Computed values

Task: estimate the r²SCAN+rVV10 result for Cs2Ho2PaS6 (#12).
Answer: DOS effective mass md* of the conduction band 1.5 m_e, electron effective density of states (Nc) at room temperature 4.5e+19 per cm³, energy of the next same-spin conduction band above the lowest conduction band 0.09 eV, separation between the spin-up and spin-down conduction band minima 0.10 eV, hole DOS effective mass 11 m_e and valence band effective density of states Nv at room temperature 9.5e+20 per cm³

Task: estimate the r²SCAN+rVV10 result for C8H16O4 (#79).
Answer: DOS effective mass md* of the conduction band 2.0 m_e, electron effective density of states (Nc) at room temperature 7.1e+19 per cm³, splitting between the lowest and second-lowest conduction bands 0.44 eV, effective mass (holes) 1.9 m_e, hole DOS effective mass 8.7 m_e and valence band effective density of states Nv at room temperature 6.4e+20 per cm³

Task: estimate the r²SCAN+rVV10 result for C5H12MgN2O9 (#2).
Answer: DOS effective mass md* of the conduction band 10 m_e, electron effective density of states (Nc) at room temperature 8.3e+20 per cm³, splitting between the lowest and second-lowest conduction bands 0.05 eV, effective mass (holes) 6.6 m_e, hole DOS effective mass 7.9 m_e and valence band effective density of states Nv at room temperature 5.6e+20 per cm³

Task: estimate the r²SCAN+rVV10 result for K4Sm3NpS8 (R-3m).
Answer: DOS effective mass md* of the conduction band 0.59 m_e, electron effective density of states (Nc) at room temperature 1.1e+19 per cm³, energy of the next same-spin conduction band above the lowest conduction band 0.01 eV, separation between the spin-up and spin-down conduction band minima 0.12 eV, effective mass (holes) 2.2 m_e and hole DOS effective mass 2.7 m_e

Task: estimate the r²SCAN+rVV10 result for Pb2TbUS6 (R3).
Answer: DOS effective mass md* of the conduction band 7.4 m_e, electron effective density of states (Nc) at room temperature 5e+20 per cm³, energy of the next same-spin conduction band above the lowest conduction band 0.03 eV, hole DOS effective mass 17 m_e, valence band effective density of states Nv at room temperature 1.8e+21 per cm³ and VB1–VB2 splitting in the spin channel of the VBM 0.14 eV

Q: What does r²SCAN+U give for V2(PO4)3 (#14)?
A: The DOS effective mass md* of the conduction band is 9.0 m_e, the electron effective density of states (Nc) at room temperature is 6.8e+20 per cm³, the energy of the next same-spin conduction band above the lowest conduction band is 0.00 eV, the separation between the spin-up and spin-down conduction band minima is 0.10 eV, the effective mass (holes) is 4.6 m_e and the hole DOS effective mass is 2.6 m_e.

Q: What does r²SCAN+rVV10 give for C14H13Cl2NO3 (#2)?
A: The DOS effective mass md* of the conduction band is 8.4 m_e, the electron effective density of states (Nc) at room temperature is 6.1e+20 per cm³, the splitting between the lowest and second-lowest conduction bands is 0.00 eV, the effective mass (holes) is 16 m_e, the hole DOS effective mass is 10 m_e and the valence band effective density of states Nv at room temperature is 8.3e+20 per cm³.

Task: estimate the r²SCAN result for RuOF2 (#14).
Answer: DOS effective mass md* of the conduction band 6.2 m_e, electron effective density of states (Nc) at room temperature 3.9e+20 per cm³, energy of the next same-spin conduction band above the lowest conduction band 0.03 eV, effective mass (holes) 6.3 m_e, hole DOS effective mass 8.3 m_e and valence band effective density of states Nv at room temperature 6e+20 per cm³